First-principles data

Task: estimate the r2SCAN, at 300 K with vibrations result for YCoC (P4/mmm, No. 123).
Answer: volume at 300 K with vibrations by r2SCAN 15.47 Å³ per atom